Simulation summary

## wurtzite-structure GaN with 4.17% of its cation sites occupied by Gd, stress-free, one quasi-random Ga46Gd2N48 cell
PBEsol results
remark: the same calculation in r2SCAN+rVV10 missed its lab check
optical dielectric constant normal to the c-axis: 6.00
ε∞ (E ∥ c): 6.17

## wurtzite AlN with Sc on 41.7% of the cation sites, with the dopants filling whole columns along c, stress-free, Al28Sc20N48 cell
r2SCAN results
remark: the same calculation in r2SCAN+rVV10 missed its lab check
optical dielectric constant normal to the c-axis: 5.15
ε∞ (E ∥ c): 5.38

## wz-AlN:Zn,Hf with 8.33% Zn and 8.33% Hf as percentages of all cation sites, (0001) film at +3% biaxial strain, one quasi-random Al40Zn4Hf4N48 cell
r²SCAN+rVV10 results
remark: this method missed its lab check
optical dielectric constant normal to the c-axis: 4.68
ε∞ (E ∥ c): 4.93

## wurtzite Al0.67Sc0.33N co-doped with Ca on 2.08% of cation sites and O on 2.08% of anion sites, stress-free, one quasi-random Al31Sc16CaN47O cell
HSE06 results
remark: the same calculation in r2SCAN+rVV10 missed its lab check
optical dielectric constant normal to the c-axis: 4.73
ε∞ (E ∥ c): 4.93

## wurtzite-structure AlN with 16.7% of its cation sites occupied by Y, (0001) film at -2% biaxial strain, one quasi-random Al40Y8N48 cell
r²SCAN+rVV10 results
remark: this method missed its lab check
optical dielectric constant normal to the c-axis: 4.70
ε∞ (E ∥ c): 4.87

## wurtzite AlN with Lu on 8.33% of the cation sites, (0001) film at -2% biaxial strain, one quasi-random Al44Lu4N48 cell
PBEsol results
remark: the same calculation in r2SCAN+rVV10 missed its lab check
optical dielectric constant normal to the c-axis: 4.77
ε∞ (E ∥ c): 5.02

## wurtzite-structure GaN with 25% of its cation sites occupied by Yb, stress-free, one quasi-random Ga36Yb12N48 cell
LDA results
remark: the same calculation in r2SCAN+rVV10 missed its lab check
optical dielectric constant normal to the c-axis: 6.13
ε∞ (E ∥ c): 6.26

## wz-GaN:Sr,Hf with 25% Sr and 25% Hf as percentages of all cation sites, stress-free, one quasi-random Ga24Sr12Hf12N48 cell
PBEsol results
remark: the same calculation in r2SCAN+rVV10 missed its lab check
optical dielectric constant normal to the c-axis: 6.60
ε∞ (E ∥ c): 6.70

## wurtzite-structure GaN with 12.5% of its cation sites occupied by B, stress-free, one quasi-random Ga42B6N48 cell
PBEsol results
remark: the same calculation in r2SCAN+rVV10 missed its lab check
optical dielectric constant normal to the c-axis: 5.79
ε∞ (E ∥ c): 6.01

## wz-AlN:Ca,Ti with 8.33% Ca and 8.33% Ti as percentages of all cation sites, (0001) film at +1% biaxial strain, one quasi-random Al40Ca4Ti4N48 cell
r2SCAN results
remark: the same calculation in r2SCAN+rVV10 missed its lab check
optical dielectric constant normal to the c-axis: 4.72
ε∞ (E ∥ c): 4.99

## wurtzite AlN with B on 4.17% of the cation sites, (0001) film at +2% biaxial strain, one quasi-random Al46B2N48 cell
r²SCAN+rVV10 results
remark: this method missed its lab check
optical dielectric constant normal to the c-axis: 4.29
ε∞ (E ∥ c): 4.43

## wz-GaN:Mg,Hf with 8.33% Mg and 8.33% Hf as percentages of all cation sites, (0001) film at -2% biaxial strain, one quasi-random Ga40Mg4Hf4N48 cell
r2SCAN results
remark: the same calculation in r2SCAN+rVV10 missed its lab check
optical dielectric constant normal to the c-axis: 5.38
ε∞ (E ∥ c): 5.68

## wurtzite-structure Al0.67Sc0.33N with 8.33% of its cation sites occupied by Ga, (0001) film at -2% biaxial strain, one quasi-random Al28Sc16Ga4N48 cell
r2SCAN results
remark: the same calculation in r2SCAN+rVV10 missed its lab check
optical dielectric constant normal to the c-axis: 5.02
ε∞ (E ∥ c): 5.23

## wurtzite-structure AlN with 33.3% of its cation sites occupied by Y, (0001) film at +3% biaxial strain, one quasi-random Al32Y16N48 cell
PBEsol results
remark: the same calculation in r2SCAN+rVV10 missed its lab check
optical dielectric constant normal to the c-axis: 5.71
ε∞ (E ∥ c): 5.87

## wurtzite-structure Al0.67Sc0.33N with 12.5% of its cation sites occupied by In, stress-free, one quasi-random Al26Sc16In6N48 cell
r²SCAN+rVV10 results
remark: this method missed its lab check
optical dielectric constant normal to the c-axis: 5.23
ε∞ (E ∥ c): 5.49

## wz-GaN:Ca,Si with 25% Ca and 25% Si as percentages of all cation sites, stress-free, one quasi-random Ga24Ca12Si12N48 cell
HSE06 results
remark: the same calculation in r2SCAN+rVV10 missed its lab check
optical dielectric constant normal to the c-axis: 4.91
ε∞ (E ∥ c): 4.96

## wurtzite AlN with Be on 4.17% of the cation sites and Hf on 4.17% of the cation sites, stress-free, one quasi-random Al44Be2Hf2N48 cell
LDA results
remark: the same calculation in r2SCAN+rVV10 missed its lab check
optical dielectric constant normal to the c-axis: 4.63
ε∞ (E ∥ c): 4.88

## wz-AlN:In,Y with 16.7% In and 16.7% Y as percentages of all cation sites, stress-free, one quasi-random Al32In8Y8N48 cell
r2SCAN results
remark: the same calculation in r2SCAN+rVV10 missed its lab check
optical dielectric constant normal to the c-axis: 5.08
ε∞ (E ∥ c): 5.24

## wurtzite-structure Al0.75Sc0.25N with 16.7% of its cation sites occupied by Ga, (0001) film at +2% biaxial strain, one quasi-random Al28Sc12Ga8N48 cell
LDA results
remark: the same calculation in r2SCAN+rVV10 missed its lab check
optical dielectric constant normal to the c-axis: 5.39
ε∞ (E ∥ c): 5.65

## wz-AlN:Li,P with 12.5% Li and 12.5% P as percentages of all cation sites, stress-free, one quasi-random Al36Li6P6N48 cell
PBEsol results
remark: the same calculation in r2SCAN+rVV10 missed its lab check
optical dielectric constant normal to the c-axis: 4.85
ε∞ (E ∥ c): 5.12

## wurtzite Al0.75Sc0.25N with Hf on 12.5% of the cation sites and compensating vacancies on 4.17% of the cation sites, stress-free, one quasi-random Al28Sc12Hf6N48 cell
r²SCAN+rVV10 results
remark: this method missed its lab check
optical dielectric constant normal to the c-axis: 5.19
ε∞ (E ∥ c): 5.49

## AlN in the wurtzite structure, (0001) film at +1% biaxial strain
LDA results
remark: the same calculation in r2SCAN+rVV10 missed its lab check
optical dielectric constant normal to the c-axis: 4.47
ε∞ (E ∥ c): 4.68

## wz-AlN:Ga,Y with 12.5% Ga and 12.5% Y as percentages of all cation sites, stress-free, one quasi-random Al36Ga6Y6N48 cell
r²SCAN+rVV10 results
remark: this method missed its lab check
optical dielectric constant normal to the c-axis: 4.76
ε∞ (E ∥ c): 4.89

## w-Al0.67Sc0.33N with mutually compensating cation and nitrogen vacancies (2.08% and 2.08% of the respective sublattices), stress-free, one quasi-random Al31Sc16N47 cell
r²SCAN+rVV10 results
remark: this method missed its lab check
optical dielectric constant normal to the c-axis: 5.03
ε∞ (E ∥ c): 5.31

## wurtzite-structure AlN with 8.33% of its cation sites occupied by B, (0001) film at 0% biaxial strain, one quasi-random Al44B4N48 cell
r2SCAN results
remark: the same calculation in r2SCAN+rVV10 missed its lab check
optical dielectric constant normal to the c-axis: 4.25
ε∞ (E ∥ c): 4.44

## Ge-substituted wurtzite Al0.75Sc0.25N (cation-site fraction 12.5%) with compensating cation vacancies (cation-site fraction 4.17%), stress-free, one quasi-random Al28Sc12Ge6N48 cell
PBEsol results
remark: the same calculation in r2SCAN+rVV10 missed its lab check
optical dielectric constant normal to the c-axis: 5.38
ε∞ (E ∥ c): 5.64

## wurtzite-structure AlN with 8.33% of its cation sites occupied by Y, (0001) film at 0% biaxial strain, one quasi-random Al44Y4N48 cell
r²SCAN+rVV10 results
remark: this method missed its lab check
optical dielectric constant normal to the c-axis: 4.46
ε∞ (E ∥ c): 4.63

## wurtzite ZnO with Cd on 41.7% of the cation sites, stress-free, one quasi-random Zn28Cd20O48 cell
r²SCAN+rVV10 results
remark: this method missed its lab check; the gap is narrow, which makes responses unsure
optical dielectric constant normal to the c-axis: 5.64
ε∞ (E ∥ c): 5.57

## wurtzite-structure GaN with 8.33% of its cation sites occupied by Gd, stress-free, one quasi-random Ga44Gd4N48 cell
r²SCAN+rVV10 results
remark: this method missed its lab check
optical dielectric constant normal to the c-axis: 5.65
ε∞ (E ∥ c): 5.79

## wz-GaN:Ca,Zr with 25% Ca and 25% Zr as percentages of all cation sites, stress-free, one quasi-random Ga24Ca12Zr12N48 cell
r2SCAN results
remark: the same calculation in r2SCAN+rVV10 missed its lab check
optical dielectric constant normal to the c-axis: 5.95
ε∞ (E ∥ c): 6.06

## wurtzite AlN with Sr on 8.33% of the cation sites and Zr on 8.33% of the cation sites, stress-free, one quasi-random Al40Sr4Zr4N48 cell
LDA results
remark: the same calculation in r2SCAN+rVV10 missed its lab check
optical dielectric constant normal to the c-axis: 5.16
ε∞ (E ∥ c): 5.39

## wurtzite AlN with Sc on 16.7% of the cation sites, (0001) film at +2% biaxial strain, one quasi-random Al40Sc8N48 cell
PBEsol results
remark: the same calculation in r2SCAN+rVV10 missed its lab check
optical dielectric constant normal to the c-axis: 5.03
ε∞ (E ∥ c): 5.32